* HfSe2S (P21/m): the study of doping limits (r²SCAN+rVV10, against HSE06's band edges) n-type doping limit below the conduction band minimum -0.51 eV, lesser of the p-type doping limit above E_V and the n-type doping limit below E_C -0.51 eV
* Ga5As3Te3 (Pmm2): the study of doping limits (r²SCAN+rVV10, against HSE06's band edges) n-type doping limit below the conduction band minimum 0.16 eV, Fermi-level limit for hole doping, measured upward from the top of the valence band -0.79 eV
* SrMg2Sb2 (P-3m1): the study of doping limits (r²SCAN+rVV10, against HSE06's band edges) n-type doping limit below the conduction band minimum -0.35 eV, Fermi-level limit for hole doping, measured upward from the top of the valence band -0.27 eV, lesser of the p-type doping limit above E_V and the n-type doping limit below E_C -0.35 eV
* Cd2TeSe (P-4m2): the study of doping limits (r²SCAN+rVV10, against HSE06's band edges) n-type doping limit below the conduction band minimum -0.65 eV, Fermi-level limit for hole doping, measured upward from the top of the valence band -0.18 eV, lesser of the p-type doping limit above E_V and the n-type doping limit below E_C -0.65 eV
* Ag2InGaTe4 (I-4): the study of doping limits (r²SCAN, against HSE06's band edges) n-type doping limit below the conduction band minimum 0.13 eV, Fermi-level limit for hole doping, measured upward from the top of the valence band -0.15 eV, lesser of the p-type doping limit above E_V and the n-type doping limit below E_C -0.15 eV
* CuZn2GaTe4 (I-42m, tetragonal): the study of doping limits (r²SCAN, against HSE06's band edges) n-type doping limit below the conduction band minimum 0.82 eV, Fermi-level limit for hole doping, measured upward from the top of the valence band 0.07 eV
* Ga3AlSb4 (P-43m, cubic): the study of doping limits (r²SCAN+rVV10, against HSE06's band edges) n-type doping limit below the conduction band minimum -0.08 eV, Fermi-level limit for hole doping, measured upward from the top of the valence band -0.74 eV, lesser of the p-type doping limit above E_V and the n-type doping limit below E_C -0.74 eV
* 6H-perovskite Ba3ZnSb2O9: the study of doping limits (r²SCAN, against HSE06's band edges) n-type doping limit below the conduction band minimum 0.36 eV, Fermi-level limit for hole doping, measured upward from the top of the valence band 1.43 eV
* YSb3Te6 (P21/m): the study of doping limits (r²SCAN+rVV10, against HSE06's band edges) n-type doping limit below the conduction band minimum 0.31 eV, Fermi-level limit for hole doping, measured upward from the top of the valence band -0.35 eV
* lithium aluminum selenide (Pna21, orthorhombic): the study of doping limits (r²SCAN, against HSE06's band edges) n-type doping limit below the conduction band minimum 0.82 eV, Fermi-level limit for hole doping, measured upward from the top of the valence band 0.57 eV, higher of the two doping limits, each measured into the gap from its band edge 0.82 eV
* Zn3Se2S (Cc, monoclinic): the study of doping limits (r²SCAN, against HSE06's band edges) n-type doping limit below the conduction band minimum -0.06 eV, Fermi-level limit for hole doping, measured upward from the top of the valence band -0.42 eV
* Mg2Si2As3P (C2, monoclinic): the study of doping limits (r²SCAN, against HSE06's band edges) n-type doping limit below the conduction band minimum -0.05 eV, Fermi-level limit for hole doping, measured upward from the top of the valence band 0.12 eV
* Mg2SiSe4 (Pnma): the study of doping limits (r²SCAN, against HSE06's band edges) n-type doping limit below the conduction band minimum 0.85 eV, Fermi-level limit for hole doping, measured upward from the top of the valence band -0.07 eV
* GeSi2Se6 (Fdd2): the study of doping limits (r²SCAN+rVV10, against HSE06's band edges) n-type doping limit below the conduction band minimum 0.454 eV
* In4SnSe8 (R3m, rhombohedral): the study of doping limits (r²SCAN+rVV10, against HSE06's band edges) n-type doping limit below the conduction band minimum -0.77 eV, Fermi-level limit for hole doping, measured upward from the top of the valence band 0.68 eV, lesser of the p-type doping limit above E_V and the n-type doping limit below E_C -0.77 eV
* SrP3 (C2/m, monoclinic): the study of doping limits (r²SCAN, against HSE06's band edges) n-type doping limit below the conduction band minimum -0.31 eV, Fermi-level limit for hole doping, measured upward from the top of the valence band -0.40 eV
* Mg2Ga2Se2S3 (P-3m1, trigonal): the study of doping limits (r²SCAN+rVV10, against HSE06's band edges) n-type doping limit below the conduction band minimum 0.22 eV, Fermi-level limit for hole doping, measured upward from the top of the valence band 0.59 eV
* bismuth sulfide (Pnma, orthorhombic): the study of doping limits (r²SCAN+rVV10, against HSE06's band edges) n-type doping limit below the conduction band minimum 0.06 eV, Fermi-level limit for hole doping, measured upward from the top of the valence band 0.53 eV, higher of the two doping limits, each measured into the gap from its band edge 0.53 eV
* perovskite yttrium scandate: the study of doping limits (r²SCAN, against HSE06's band edges) n-type doping limit below the conduction band minimum 0.70 eV
* Ba2CaTeO6 (Fm-3m, cubic): the study of doping limits (r²SCAN, against HSE06's band edges) n-type doping limit below the conduction band minimum 1.40 eV, Fermi-level limit for hole doping, measured upward from the top of the valence band 0.80 eV
* wurtzite magnesium selenide: the study of doping limits (r²SCAN+rVV10, against HSE06's band edges) n-type doping limit below the conduction band minimum -0.62 eV, Fermi-level limit for hole doping, measured upward from the top of the valence band 0.31 eV
* CuMg2AlSe4 (I-4, tetragonal): the study of doping limits (r²SCAN+rVV10, against HSE06's band edges) n-type doping limit below the conduction band minimum 1.05 eV, Fermi-level limit for hole doping, measured upward from the top of the valence band 0.60 eV, higher of the two doping limits, each measured into the gap from its band edge 1.05 eV
* Tl2HgSiSe4 (I-42m, tetragonal): the study of doping limits (r²SCAN+rVV10, against HSE06's band edges) n-type doping limit below the conduction band minimum 0.34 eV
* NaPr(CO3)2 (Pmc21): the study of doping limits (r²SCAN, against HSE06's band edges) n-type doping limit below the conduction band minimum 2.39 eV, Fermi-level limit for hole doping, measured upward from the top of the valence band 1.06 eV
* Hg2ZnTe3 (Cc, monoclinic): the study of doping limits (r²SCAN+rVV10, against HSE06's band edges) n-type doping limit below the conduction band minimum -0.21 eV, Fermi-level limit for hole doping, measured upward from the top of the valence band -0.49 eV
* CuPtPS2 (Cmc21, orthorhombic): the study of doping limits (r²SCAN, against HSE06's band edges) n-type doping limit below the conduction band minimum -0.35 eV, Fermi-level limit for hole doping, measured upward from the top of the valence band -1.42 eV, lesser of the p-type doping limit above E_V and the n-type doping limit below E_C -1.42 eV
* LaZn2PN4 (I-42m, tetragonal): the study of doping limits (r²SCAN, against HSE06's band edges) n-type doping limit below the conduction band minimum 1.07 eV, Fermi-level limit for hole doping, measured upward from the top of the valence band 0.27 eV
* spinel MgSc2Se4 (Fd-3m): the study of doping limits (r²SCAN+rVV10, against HSE06's band edges) n-type doping limit below the conduction band minimum -0.23 eV, Fermi-level limit for hole doping, measured upward from the top of the valence band -0.04 eV
* CsSbO3 (R-3): the study of doping limits (r²SCAN+rVV10, against HSE06's band edges) n-type doping limit below the conduction band minimum 0.64 eV, Fermi-level limit for hole doping, measured upward from the top of the valence band 1.70 eV
* Ba3Sn2O7 (I4/mmm, tetragonal): the study of doping limits (r²SCAN, against HSE06's band edges) n-type doping limit below the conduction band minimum -0.65 eV, Fermi-level limit for hole doping, measured upward from the top of the valence band 0.94 eV
* Cd2SnGeP4 (I-4, tetragonal): the study of doping limits (r²SCAN, against HSE06's band edges) n-type doping limit below the conduction band minimum -0.15 eV, Fermi-level limit for hole doping, measured upward from the top of the valence band 0.17 eV, lesser of the p-type doping limit above E_V and the n-type doping limit below E_C -0.15 eV
* CuIn3Sb2Te2 (P-4m2, tetragonal): the study of doping limits (r²SCAN+rVV10, against HSE06's band edges) n-type doping limit below the conduction band minimum -0.18 eV